Calculated properties

Calculations on TaCl₅ adsorbed on the fluorinated m-ZrO₂(1̄11) surface with a surface F density of 18.0 nm⁻² (adsorbed as the whole molecule, 0.75 per square nanometre) with r²SCAN+rVV10 (remark: the surface is metastable, as it has a lower form; a bond of the surface opens) yield a deformation energy of the surface of 1.34 eV, a distortion energy of the adsorbate, E_dist,ads of 0.89 eV, an interaction energy of the strained adsorbate and surface in the distortion/interaction analysis of -3.24 eV, a nonlocal dispersion contribution to the adsorption energy of -0.57 eV, an adsorption ΔZPE of 0.03 eV and a highest adsorbate harmonic frequency of 481 cm^-1.